Simulation summary

HSE06 gives As on Si's site next to Ga on Si's site in alpha-quartz SiO2 (P3221) (charge -1, spin 1/2, about C1 symmetry, nucleus: O with 1 Si at 1.62 Å and 1 As at 1.75 Å, 1.75 Å from the atom with the most spin) (remark: this charge is never the stable one) a Np↑ − Np↓ in the atom's PAW sphere of 0.029 electrons.
HSE06 gives germanium replacing lanthanum complexed with germanium replacing lanthanum in hexagonal La2O3 (charge +1, spin 1/2, about C1 symmetry, nucleus: O with 1 Ge at 1.87 Å and 5 La at 2.76 to 3.03 Å, 1.87 Å from the atom with the most spin) (remark: this charge is never the stable one) a Np↑ − Np↓ in the atom's PAW sphere of 0.111 electrons.
HSE06 predicts that calcium replacing aluminum complexed with calcium replacing aluminum in α-Al2O3 (charge -1, spin 1/2, about C1 symmetry, nucleus: O with 3 Al at 1.85 to 1.96 Å and 1 Ca at 2.40 Å, 2.2 Å from the atom with the most spin) has a Np↑ − Np↓ in the atom's PAW sphere of 0.364 electrons.
HSE06 predicts that gallium replacing magnesium complexed with gallium replacing magnesium in MgO (Fm-3m) (charge -1, spin 1/2, about C2h symmetry, nucleus: O with 5 Mg at 2.01 to 2.15 Å and 1 Ga at 2.23 Å, 2.23 Å from the atom with the most spin, mean of 4 alike) (remark: this charge is never the stable one) has a Np↑ − Np↓ in the atom's PAW sphere of 0.035 electrons.
HSE06 gives W on Hf's site in HfO2 (Pca21) (charge -1, spin 3/2, about C1 symmetry, nucleus: O with 2 Hf at 2.09 to 2.11 Å and 1 W at 2.13 Å, 2.13 Å from the atom with the most spin) (remark: the electron may be partly the host's own) a Np↑ − Np↓ in the atom's PAW sphere of 0.016 electrons.